DFT results

Task: estimate the DFT-LDA result for Hf3TiBi2P2 [P3m1].
Answer: average DOS within approximately ±0.4 eV of the Fermi level 0.374 states/eV per atom

Task: estimate the rMS-RPBEl result for trigonal LuPdSn intermetallic [P31m, no. 157].
Answer: average DOS within approximately ±0.4 eV of the Fermi level 0.381 states/eV per atom

Q: What does BEEF-vdW give for Ag3Sn [I4/mmm]?
A: The average DOS within approximately ±0.4 eV of the Fermi level is 0.297 states/eV per atom.

Q: What does MVS give for neutral interstitial Rh (Rh_{i}) in orthorhombic Y5Rh2Pd intermetallic [Fmmm, no. 69] (32 atoms per supercell)?
A: The average DOS within approximately ±0.4 eV of the Fermi level is 0.751 states/eV per atom.

Task: estimate the r2SCAN meta-GGA result for a neutral H interstitial defect (H_{i}) in tetragonal Ba2AgZn3In4 intermetallic [P-4m2, no. 115] (30 atoms per supercell).
Answer: average DOS within approximately ±0.4 eV of the Fermi level 0.462 states/eV per atom

Task: estimate the DFT (PBEsol) result for tetragonal ordered MgGa4.5Al0.5 [P4/mmm, no. 123].
Answer: average DOS within approximately ±0.4 eV of the Fermi level 0.377 states/eV per atom

Task: estimate the r²SCAN+SOC result for a neutral Pd-site vacancy (VPd) (4-fold site) in triclinic Pd5S2 (palladium sulfide) [P-1, no. 2] (28 atoms per supercell).
Answer: average DOS within approximately ±0.4 eV of the Fermi level 0.567 states/eV per atom

Task: estimate the HSE06 hybrid DFT result for monoclinic GeNi3S2Se2 [C2, no. 5].
Answer: average DOS within approximately ±0.4 eV of the Fermi level 0.553 states/eV per atom

Q: What does HSE06 hybrid DFT give for tetragonal samarium orthovanadate [I41/a, no. 88]?
A: The average DOS within approximately ±0.4 eV of the Fermi level is 0.393 states/eV per atom, the spin polarisation in the vicinity of the Fermi level is 100 % and the largest atomic spin magnetic moment is 4.951 Bohr magnetons.

Task: estimate the BEEF-vdW result for substitutional Pd on the Pt site (PdPt) (site 2 of 2) in orthorhombic Pt2Al intermetallic [Pnma, no. 62] (12.5% Pd substitution).
Answer: average DOS within approximately ±0.4 eV of the Fermi level 0.369 states/eV per atom

Q: What does SG4 give for SrPtGa3 [C2/c]?
A: The average DOS within approximately ±0.4 eV of the Fermi level is 0.351 states/eV per atom.

Task: estimate the r2SCAN meta-GGA result for a neutral Au-site vacancy (v_{Au}) (site 2 of 4) in orthorhombic VAu6Cu intermetallic [Pmmm, no. 47] (32 atoms per supercell).
Answer: average DOS within approximately ±0.4 eV of the Fermi level 0.528 states/eV per atom, net spin magnetization integrated over the cell 0.000 Bohr magnetons and largest atomic spin magnetic moment 2.748 Bohr magnetons

Q: What does DFT (PBEsol) give for Ga substituting for Ge in hexagonal MnCoGe [P63/mmc] (1 in 12)?
A: The average DOS within approximately ±0.4 eV of the Fermi level is 0.780 states/eV per atom, the spin polarisation in the vicinity of the Fermi level is -11.14 %, the net spin magnetization integrated over the cell is 35.08 Bohr magnetons and the largest atomic spin magnetic moment is 2.542 Bohr magnetons.

Task: estimate the TASK result for cubic YNi4In intermetallic [F-43m, no. 216].
Answer: average DOS within approximately ±0.4 eV of the Fermi level 0.701 states/eV per atom

Q: What does HSE06 hybrid DFT give for Y3Au5 [P-62m]?
A: The average DOS within approximately ±0.4 eV of the Fermi level is 0.485 states/eV per atom.

Q: What does r²SCAN+rVV10 give for substitutional Ga on the Ge site (GaGe) (site 1 of 2) in cubic Fe2AlGe (iron aluminum germanide) [Pm-3m, no. 221] (site fraction 1/8) (remark: doubtful: the cells may be in different spin or electronic states, so their differences needn't come from the stated change)?
A: The average DOS within approximately ±0.4 eV of the Fermi level is 0.523 states/eV per atom.